Computed values

| Crystal | Symmetry | Method | Result |
|---|---|---|---|
| MgMnSnO4 | Imma | r2SCAN+U | electron effective mass along [010] 0.32 mₑ; m_e*[001] 0.34 mₑ; m_e*[100] 0.35 mₑ |
| Ca2Fe(BO3)2 | P-1 | r2SCAN+U | effective mass of electrons at an angle of 11° to the crystallographic a axis 7.6 mₑ; conduction-band effective mass at 9° from the c axis 18 mₑ |
| Lu(HSeO3)(SeO3)·2H2O | P212121 | r2SCAN+rVV10 | electron effective mass along [010] 6.0 mₑ; m_e*[100] 6.1 mₑ; m_e*[001] 7.3 mₑ |
| ICl | P21/c | r2SCAN+rVV10 | electron effective mass along [010] 0.51 mₑ; conduction-band effective mass at 18° from [10−1] 0.52 mₑ; electron effective mass along a direction 21° from the reciprocal axis c* 20 mₑ |
| La2SiO4Se | Pbcm | DFT-r2SCAN | m_e*[100] 4.9 mₑ; electron effective mass along [010] 6.5 mₑ; m_e*[001] 11 mₑ |
| C6H20CuMnO16 | P-1 | r2SCAN+U+rVV10 | m_e* along [111] 19 mₑ |
| C8H10Cd2N4O10S | P-1 | r2SCAN+rVV10 | effective mass of electrons at an angle of 2° to the crystallographic a axis 3.2 mₑ; electron effective mass along a direction 15° from the reciprocal axis c* 16 mₑ; electron effective mass m* along a direction tilted 18° from the reciprocal axis b* 27 mₑ |
| C20H18N2O6 | P-1 | r2SCAN+rVV10 | effective mass of electrons at an angle of 14° to the crystallographic a axis 1.4 mₑ; conduction-band effective mass at 19° to the b direction 2.6 mₑ; electron effective mass along a direction 6° from the reciprocal axis c* 15 mₑ |
| K4Al2Nb11O20F | I4/mmm | DFT-r2SCAN | electron mass m* in the basal (ab) plane 4.3 mₑ; m_e*[001] 3.7 mₑ |
| C8H12O4S | P21 | r2SCAN+rVV10 | electron effective mass along [010] 4.2 mₑ; m_e* (17° from a*) 6.0 mₑ; conduction-band effective mass at 17° from the c axis 12 mₑ |
| BaTb2ZnO5 | Pnma | DFT-r2SCAN | electron effective mass along [010] 0.73 mₑ; m_e*[001] 0.94 mₑ; m_e*[100] 2.1 mₑ |
| MgCdZn2Te4 | I-42m | r2SCAN+rVV10 | electron mass m* in the basal (ab) plane 0.14 mₑ; m_e*[001] 0.15 mₑ |
| BaLaIO6 | P312 | DFT-r2SCAN | electron mass m* in the basal (ab) plane 0.68 mₑ; m_e*[001] 0.58 mₑ |
| C8H6O2N2S4 | P-1 | r2SCAN+rVV10 | conduction-band effective mass at 19° from [10−1] 0.42 mₑ; conduction-band effective mass at 24° from [101] 5.8 mₑ; conduction-band effective mass at 4° to the b direction 14 mₑ |
| Ti2PS10 | P21212 | r2SCAN+rVV10 | m_e*[100] 1.1 mₑ; electron effective mass along [010] 1.3 mₑ; m_e*[001] 20 mₑ |
| Li5Mn3O8 | P1 | r2SCAN+U | conduction-band effective mass at 15° from [11−1] 3.0 mₑ; conduction-band effective mass at 14° from [111] 4.5 mₑ; conduction-band effective mass at 6° from [1−10] 22 mₑ |